Calculated properties

Al3SbP2(101) slab (Cc) | r2SCAN+rVV10 | γ_surf 0.96 J/m²
CsAlAs4(101) slab (Pnma) | r2SCAN | γ_surf 0.53 J/m²
ScCuGe (P-62m) | HSE06 | formation energy per atom -0.72 eV atom⁻¹
Y2CoHfO6 (P21/c), neutral oxygen vacancy (VO) | r2SCAN+U+rVV10 | net magnetic moment of the vacancy supercell relative to the pristine supercell 0.00 μ_B
Ca3MgHfSi3O12 (Ia-3) | HSE06 | calculated minimum vertical gap between the valence and conduction bands 5.96 eV
TiTa2(001) slab (P42/mnm) | r2SCAN | E_vac − E_F 3.78 eV
Sc4GeTe4 (P21/m) | r2SCAN+rVV10 | bulk modulus K 44 GPa
ThRh2Ge2 (I4/mmm) | HSE06 | magnetization M 0.00 μB/atom
Ba10Au3I17(10-1) slab (P21/m) | r2SCAN+rVV10 | γ_surf 0.35 J/m²
Ba2O(101) slab (P4/nmm) | r2SCAN+rVV10 | γ_surf 0.36 J/m²
Li2BeSiSe4(101) slab (I-4) | r2SCAN | γ_surf 0.46 J/m²
Ni5Zn8(100) slab (I-43m), ISPIN = 1 | r2SCAN | E_vac − E_F 4.48 eV
Mg6Zn7GaTe7Se7(10-17) slab (R3) | r2SCAN | γ_surf 0.49 J/m²
GeSi2O6(100) slab (Pnma), against: GaAs | HSE06, as a correction to r2SCAN+rVV10 | HSE06 ionization potential 9.61 eV | electron affinity (EA) from the HSE06 hybrid functional 3.58 eV
Y2AgAlO5 (P-6m2) | r2SCAN | formation energy per atom -3.06 eV atom⁻¹
Hf4Mo4B16H (P3m1) | r2SCAN | calculated E_g 0.00 eV
Nd4O5Te (P-3m1) | HSE06 (remark: 4f levels left out) | calculated E_g 1.62 eV
MgCo2Al6O12 (I41/amd), neutral oxygen vacancy (VO) | r2SCAN+U+rVV10 | net magnetic moment of the vacancy supercell relative to the pristine supercell 0.00 μ_B
SbAs7O20(012) slab (P1) | r2SCAN+rVV10 (remark: may be polar) | γ_surf 1.37 J/m²
KYGeO4 (Pnma) | r2SCAN+rVV10 | calculated E_g 4.41 eV
Zn2Be2Se3S (Pmn21) | r2SCAN | formation energy per atom -0.92 eV atom⁻¹
Rb3AsSe4(001) slab (Pnma), slab: large | the study of adsorption in HSE06 (starting from r2SCAN's structures) | H adsorption energy (HSE06) 0.60 eV
NaHf2N3(0001) slab (P-3m1) | r2SCAN (remark: may be polar) | γ_surf 2.07 J/m²
CuAl3O6 (Cm) | r2SCAN | formation energy per atom -2.57 eV atom⁻¹
Ni12Cu5Zn5InTe2 (P4/mmm), (001) surface, no spin | r2SCAN | γ_surf 0.18 J/m²
Pd2PtCu4 (R-3m) | r2SCAN | magnetization M 0.00 μB/atom
ScNi4As2 (Cmmm) | r2SCAN | shear modulus μ 31 GPa | elastic modulus 87 GPa
LaTaOF6 (P21) | r2SCAN | formation energy per atom -3.86 eV atom⁻¹
RbCrTe2 (R-3m) | r2SCAN+rVV10 | shear modulus μ 23 GPa | elastic modulus 58 GPa
CdSiP2(320) slab (Pna21) | r2SCAN+rVV10 (remark: may be polar) | γ_surf 0.92 J/m²
Cs2HfW2TeO12(101) slab (C2/m) | r2SCAN | γ_surf 0.75 J/m²
monoclinic perovskite BiScO3(10-1) slab | r2SCAN | γ_surf 0.81 J/m²